Calculated properties

DFT (r2SCAN) gives monoclinic Mg2InVO6 [Cc] (+3% biaxial strain parallel to (001), zero out-of-plane strain) a mean distance to the nearest neighbour of 1.920 Å, a shortest distance from O to its first shell of neighbours of 1.708 Å and a longest distance from O to its first shell of neighbours of 2.149 Å.
DFT-PBEsol gives tetragonal TiWNi2 [P4/mmm] (at the lattice parameters of TiWRu2) a mean distance to the nearest neighbour of 2.630 Å and a mean distance from the Ni site to its 13 nearest neighbours of 2.782 Å.
DFT-PBE gives a two-dimensional structure of TiReSe4 a mean distance to the nearest neighbour of 2.527 Å, a height between the outermost atoms of 3.326 Å, a lattice constant a of 3.342 Å, a lattice constant b of 5.886 Å and a mean distance from the Ti site to its 6 nearest neighbours of 2.561 Å.
DFT-PBE gives a two-dimensional structure of VS2 a mean distance to the nearest neighbour of 2.364 Å, a height between the outermost atoms of 2.980 Å, a lattice constant a of 3.178 Å and a mean distance from the V site to its 6 nearest neighbours of 2.364 Å.
DFT-PBE predicts that rhombohedral MnZnTi2O6 [R3] (+2.25% [1-100]/[11-20] shear strain) has a mean distance to the nearest neighbour of 1.926 Å, a shortest distance from Ti to its first shell of neighbours of 1.884 Å and a longest distance from Ti to its first shell of neighbours of 2.124 Å.
DFT-PBE predicts that rhombohedral Al2S3 [R-3c] (+3% biaxial strain parallel to (0001), zero out-of-plane strain) has a mean distance to the nearest neighbour of 2.451 Å, a shortest distance from Al to its first shell of neighbours of 2.451 Å and a longest distance from Al to its first shell of neighbours of 2.504 Å.
rev-vdW-DF2 predicts that Sn2Ge2SSe3 [Pm] (+1.8% shear strain between [010] and [001]) has a mean distance to the nearest neighbour of 2.638 Å, a shortest distance from Se to its first shell of neighbours of 2.576 Å and a longest distance from Se to its first shell of neighbours of 2.803 Å.
DFT (r2SCAN) predicts that trigonal Ni2Al3 [P-3m1] (at the lattice parameters of Pt2Al3) has a mean distance to the nearest neighbour of 2.542 Å and a mean distance from the Ni site to its 11 nearest neighbours of 2.664 Å.
DFT-PBE predicts that orthorhombic Cu2InAlO4 [Imm2] (+1% biaxial strain parallel to (100), zero out-of-plane strain) has a mean distance to the nearest neighbour of 1.928 Å, a shortest distance from Al to its first shell of neighbours of 1.940 Å and a longest distance from Al to its first shell of neighbours of 2.015 Å.
DFT (r2SCAN) gives tetragonal Pb4C3Ge [P-4m2] (+2% biaxial strain parallel to (001), zero out-of-plane strain) a mean distance to the nearest neighbour of 2.411 Å, a shortest distance from Ge to its first shell of neighbours of 2.743 Å and a longest distance from Ge to its first shell of neighbours of 2.743 Å.
DFT-PBE predicts that LaNiSnH2 [P63/mmc] (+3% uniaxial strain along [0001], other dimensions held) has a mean distance to the nearest neighbour of 2.004 Å, a shortest distance from H to its first shell of neighbours of 1.602 Å and a longest distance from H to its first shell of neighbours of 1.602 Å.
DFT (r2SCAN) predicts that tetragonal Y2Pd2Pb [P4/mbm] (under uniaxial strain of +1% in the [001] direction, other dimensions fixed) has a mean distance to the nearest neighbour of 2.877 Å, a shortest distance from Pd to its first shell of neighbours of 2.748 Å and a longest distance from Pd to its first shell of neighbours of 3.078 Å.
DFT-PBEsol predicts that a two-dimensional structure of HfPtS2Se2 has a mean distance to the nearest neighbour of 2.469 Å, a height between the outermost atoms of 3.088 Å, a lattice constant a of 3.631 Å, a lattice constant b of 5.974 Å and a mean distance from the Hf site to its 6 nearest neighbours of 2.574 Å.
DFT (r2SCAN) gives orthorhombic ordered Cd0.5Zn0.5O [Cmmm] (at the lattice parameters of MgZnO2) a mean distance to the nearest neighbour of 1.908 Å and a mean distance from the Cd site to its 4 nearest neighbours of 2.080 Å.
DFT (LDA) predicts that orthorhombic MgZn2O3 [Cmc21] (+3% [010]/[100] shear strain) has a mean distance to the nearest neighbour of 1.946 Å, a shortest distance from O to its first shell of neighbours of 1.943 Å and a longest distance from O to its first shell of neighbours of 1.959 Å.
DFT-PBEsol gives orthorhombic Ag7Cd [Cmmm] (+2% biaxial strain parallel to (010), zero out-of-plane strain) a mean distance to the nearest neighbour of 2.913 Å, a shortest distance from Ag to its first shell of neighbours of 2.909 Å and a longest distance from Ag to its first shell of neighbours of 2.972 Å.
DFT (r2SCAN) gives hexagonal RbNaBeF4 [P63] (at the lattice parameters of KNaBeF4) a mean distance to the nearest neighbour of 1.797 Å and a mean distance from the Rb site to its 9 nearest neighbours of 2.881 Å.
DFT-PBE gives cubic AlBiO3 [Pm-3m] (at the lattice parameters of TiBiO3) a mean distance to the nearest neighbour of 2.147 Å and a mean distance from the Al site to its 6 nearest neighbours of 1.983 Å.
DFT-PBE gives a two-dimensional structure of In2PbGeI2 a mean distance to the nearest neighbour of 3.040 Å, a height between the outermost atoms of 9.414 Å, a lattice constant a of 4.291 Å and a mean distance from the In site to its 6 nearest neighbours of 3.177 Å.
DFT (LDA) predicts that hexagonal Lu2GaScO6 [P-6m2] (+4.5% [11-20]/[1-100] shear strain) has a mean distance to the nearest neighbour of 2.006 Å, a shortest distance from Sc to its first shell of neighbours of 1.984 Å and a longest distance from Sc to its first shell of neighbours of 2.050 Å.
DFT-PBEsol gives monoclinic HfSi3O8 [C2/m] (+2.25% [010]/[100] shear strain) a mean distance to the nearest neighbour of 1.806 Å, a shortest distance from O to its first shell of neighbours of 1.750 Å and a longest distance from O to its first shell of neighbours of 1.914 Å.
PBE+D3(BJ) gives CdI2-type HfS2 (+3% biaxial strain parallel to (0001), zero out-of-plane strain) a mean distance to the nearest neighbour of 2.561 Å, a shortest distance from S to its first shell of neighbours of 2.561 Å and a longest distance from S to its first shell of neighbours of 2.561 Å.
rev-vdW-DF2 gives trigonal Sn2Zr2SSe7 [P3m1] (at the lattice parameters of Sn2Pt2SSe7) a mean distance to the nearest neighbour of 2.672 Å and a mean distance from the Zr site to its 6 nearest neighbours of 2.656 Å.
DFT (r2SCAN) gives tetragonal Pb3S2Se [I4/mmm] (under uniaxial strain of +1.5% in the [001] direction, other dimensions fixed) a mean distance to the nearest neighbour of 3.001 Å, a shortest distance from Se to its first shell of neighbours of 3.024 Å and a longest distance from Se to its first shell of neighbours of 3.129 Å.